CaLaSn (P6_3/mmc, #194) by PET-MAD-S 1.6 (machine-learned potential) => shear modulus (Hill average) 28.51 GPa, Young's modulus (Hill average) 70.71 GPa, elastic constant C11 83.88 GPa, elastic constant C12 30.70 GPa, elastic constant C13 29.57 GPa, elastic constant C33 64.35 GPa